Calculated properties

When mercury incorporated on the indium sublattice (HgIn) (site 2 of 2) in AlGaIn2Sb4 (P3m1) (1 in every 8 substituted) is calculated with GGA-PBE (remark: doubtful), the ΔE_sub is 0.59 eV.